{"compound": "ZrNb₄Be₂Si", "space_group": "No. 140", "method": "r²SCAN", "crystallographic density D_x [g cm⁻³]": 6.74, "decomposition energy (negative if stable) [meV atom⁻¹]": 113, "cohesive energy [eV per atom]": 5.74, "DOS at E_F [per eV per atom]": 0.97}